compound & symmetry & functional & volume per atom [A^3/atom] \\
\hline
La$_{7}$Ir$_{5}$ & C2/m & optB86b-vdW & 27.4 \\
NaZn$_{2}$AlS$_{4}$ & I$\bar{4}$2m & DFT (r2SCAN) & 21.0 \\
benitoite-type barium zirconium silicate & - & DFT (r2SCAN) & 14.3 \\
Zr$_{3}$TiO$_{8}$ & I$\bar{4}$2m & r2SCAN+rVV10 & 11.0 \\